{"formula": "Zn/Ti co-doped rocksalt AlN with 25% Zn and 25% Ti on the cation sites", "case": "stress-free, one quasi-random Al24Zn12Ti12N48 cell", "xc": "DFT-r2SCAN", "remark": "not checked against measurements", "a-axis lattice constant [Å]": 4.172}
{"formula": "wurtzite GaN with B on 4.17% of the cation sites", "case": "(0001) film at -3% biaxial strain, one quasi-random Ga46B2N48 cell", "xc": "DFT-r2SCAN", "remark": "not checked against measurements", "a-axis lattice constant [Å]": 3.063, "c lattice parameter [Å]": 5.218}
{"formula": "wz-AlN:Be,Sn with 25% Be and 25% Sn as percentages of all cation sites", "case": "stress-free, one quasi-random Al24Be12Sn12N48 cell", "xc": "r2SCAN+rVV10", "remark": "not checked against measurements", "a-axis lattice constant [Å]": 3.144, "c lattice parameter [Å]": 5.029}
{"formula": "h-BN-like Al0.67Sc0.33N with 8.33% La substitution on the cation sublattice, layers constrained to be planar", "case": "clamped to the wurtzite phase's (0001) plane at +1% biaxial strain, one quasi-random Al28Sc16La4N48 cell", "xc": "r2SCAN+rVV10", "remark": "not checked against measurements", "a-axis lattice constant [Å]": 3.363, "c lattice parameter [Å]": 4.638}
{"formula": "rock salt AlN with compensating vacancies on 2.08% of the cation sites and compensating vacancies on 2.08% of the N sites", "case": "stress-free, Al47N47 cell", "xc": "r2SCAN+rVV10", "a-axis lattice constant [Å]": 4.040}
{"formula": "zinc blende Al0.83Sc0.17N doped with 4.17% In on the cation sites", "case": "stress-free, one quasi-random Al38Sc8In2N48 cell", "xc": "DFT-r2SCAN", "remark": "not checked against measurements", "a-axis lattice constant [Å]": 4.479}
{"formula": "perovskite CaTiO3", "case": "(001) film clamped to the lattice of SrMoO3, space group Pmn21, pseudocubic axes a ≤ b", "xc": "r2SCAN+rVV10", "remark": "not checked against measurements", "a-axis lattice constant [Å]": 3.961, "length of lattice vector b [Å]": 3.961, "unit cell parameter c [Å]": 3.722, "cell volume per formula unit [Å³]": 58.39, "average cation–anion–cation bond angle between linked octahedra [degrees]": 153.5}
{"formula": "Zn-Ti co-doped h-BN-like Al0.67Sc0.33N (4.17% Zn, 4.17% Ti of cation sites), constrained to be planar", "case": "stress-free, one quasi-random Al28Sc16Ti2Zn2N48 cell", "xc": "DFT-r2SCAN", "remark": "not checked against measurements", "a-axis lattice constant [Å]": 3.446, "c lattice parameter [Å]": 4.308}